With rev-vdW-DF2//r²SCAN+rVV10, we obtain for tetrakis(dimethylamido)hafnium adsorbed on a full inhibitor layer of 1,2,4-triazole (bound by triazole → C2H2N3* + ½ H2; 5.4 per nm²), less one molecule per cell, on clean Cu(111) surface (lateral cell area: 1.48 nm²) (remark: not checked against measurements; a better pose may have been missed; the inhibitors move aside, over an unknown barrier) a molecular adsorption energy (negative if bound) of -1.24 eV.
With RPBE, we obtain for Mg on Al's site next to a vacancy of Al in Al in Fm-3m (in the lowest form on its migration path) (remark: a rival form or path lies close; the same calculation in PBEsol missed its lab check) a minimum principal component of the elastic dipole tensor (positive = expansive) of 0.4 eV, a P_2, elastic dipole tensor eigenvalue with P_1 ≤ P_2 ≤ P_3 (positive for expansion) of 0.4 eV and an elastic dipole tensor, max. principal value (> 0 for expansion) of 0.5 eV.
With unimolecular rate theory on PBE0-D3(BJ), we obtain for gaseous cyclo[CH(SiH3)CHCHCHCH] (10 Pa in 100 Pa of N2) (remark: the same calculation in ωB97M-V missed its lab check on main-group rates; faster routes may be missing) a log k upper limit (base 10, k in s⁻¹) for total one-step unimolecular decomposition at 100 °C of -21.0, a log k upper limit (base 10, k in s⁻¹) for total one-step unimolecular decomposition at 200 °C of -12.6, a log k upper limit (base 10, k in s⁻¹) for total one-step unimolecular decomposition at 300 °C of -7.1, a log k upper limit (base 10, k in s⁻¹) for total one-step unimolecular decomposition at 400 °C of -3.3 and a T(k_tot,upper = 0.01 s⁻¹) for one-step unimolecular decomposition of 445 °C.
With HSE06 hybrid DFT, we obtain for Al on Si's site next to C on Si's site in alpha-quartz SiO2 in P3221 (charge 0, spin 1/2, about C1 symmetry, nucleus: Si with 4 O at 1.60 to 1.66 Å, 1.66 Å from the atom with the most spin) (remark: the isotropic part lacks core polarization) an isotropic hyperfine constant a(²⁹Si) of 37.8 MHz and a ²⁹Si dipolar hyperfine coupling T (A∥ = a_iso + 2T) of -0.78 MHz.
Calculations on a polar Pca2_1 ZrO2(001) slab between the B faces of two ZrB2(0001) electrodes shorted together (8-cation-layer monodomain film, abrupt interfaces, AlB2-type ZrB2 electrodes strained to match, cubic fluorite as the polarization reference) with r²SCAN+rVV10 (remark: not checked against measurements) yield a normal component of the zero-field polarization for the geometry of the film's central layers, measured from centrosymmetric cubic fluorite of 60.9 μC/cm2, an electric displacement field at the center of the film of 61.3 μC/cm2, an ε_zz at the film center (relative to bulk at the same in-plane lattice) of -0.6 % and an avg. out-of-plane polar cation–anion offset (bulk) of 0.29 Å.
Calculations on the F-O complex (off-center substitutional F at the Mo site, interstitial O) in molybdenum in Im-3m (108 atoms in the defect-free supercell) with r2SCAN meta-GGA yield a pair separation r(F–O) for the most stable structure identified of 2.43 Å.
Calculations on gaseous AsEt2 (name: diethylarsenic) with binary-encounter-Bethe (BEB) theory on Hartree-Fock orbitals with an ωB97M-V threshold (remark: not checked against measurements) yield a total ionisation cross section σ_ion for 50 eV electrons of 14.8 Å², a total ionisation cross section σ_ion for 70 eV electrons of 15.3 Å², a total ionisation cross section σ_ion for 100 eV electrons of 14.6 Å², a total ionisation cross section σ_ion for 200 eV electrons of 11.2 Å², a total ionisation cross section σ_ion for 500 eV electrons of 6.43 Å² and a total ionisation cross section σ_ion for 1000 eV electrons of 3.86 Å².
With rev-vdW-DF2, we obtain for the reaction SiHI* → SiI* + H* on Si-terminated tetragonal WSi2(112) (remark: not checked against measurements) a ΔE_r (each adsorbed species calculated separately) of -0.20 eV.
Calculations on gaseous Ru(NH2)2(CO)3 with ωB97X-D3(BJ) yield a magnitude of the dipole moment of 1.11 D.
With r²SCAN ΔSCF on r²SCAN+rVV10 geometries, we obtain for a Cl atom (bonded to Al of the surface) of reacted SiCl4 (split into Cl3Si (on Al and O) and Cl (on Al)) on pristine α-Al2O3(0001) (θ = 0.73 nm⁻²) (remark: not checked against measurements; other products may be lower) a Cl 2p3/2 core-level shift (CLS) from the line of Cl bound to Si in gas-phase SiCl4 of -3.86 eV, a Cl 2p3/2 BE shift, initial-state part (reference: Cl bonded to Si in gas-phase SiCl4) of -3.10 eV and a Cl 2p3/2 final-state shift (screening part only) vs. Si-bonded Cl in SiCl4(g) of -0.76 eV.
Calculations on vapor-phase SiCl2 insertion into a bond of WOCl4 producing WO(SiCl3)Cl3 with CCSD(T)//ωB97X-D3(BJ) (remark: the same calculation in ωB97M-V missed its lab check on transition metals' reaction enthalpies) yield an enthalpy of reaction at 298 K of -162.0 kJ mol⁻¹.
With r²SCAN+rVV10//rev-vdW-DF2, we obtain for the breakup of surface-bound CH3CH2CH2CH into surface-bound CH3CH2CH2C and H fragments on (021)-oriented, Si-terminated C49 TiSi2 (crystal axes chosen so that a < c < b) (remark: not checked against measurements) a ΔE_r (each adsorbed species calculated separately) of -0.42 eV.